Calculated properties

Co2Lu3NiO9 [#19] by r²SCAN+U (remark: the magnetic order is undecided) → net magnetic moment 0.00 μB per atom
gadolinium monotelluride [#187] by r2SCAN meta-GGA → formation energy -1.60 eV per atom